When rhenium substituting for vanadium (Re_V) in CaV2O6 (calcium metavanadate) (space group C2/m) (25% Re) is calculated with r2SCAN, the total spin magnetic moment of the cell is 2 Bohr magnetons.
We ran MS-B86bl on the (100) surface of Cu8Sn (space group I4/mmm) (7.8 Å film) (remark: doubtful) and found that its N(E) within ~0.2 eV of E_F is 0.332 states/eV per atom.
When ordered Mg0.5Zn0.5Se0.75Te0.25 (010) (space group Cm) (10.4 Å film) is calculated with PBEsol, the CBM depth below vacuum is 3.66 eV.
When selenium substituting for phosphorus (SeP) in MgSr3P (space group Pm-3m) (1 in 8) is calculated with v2-sregTM, the N(E) within ~0.4 eV of E_F is 0.879 states/eV per atom.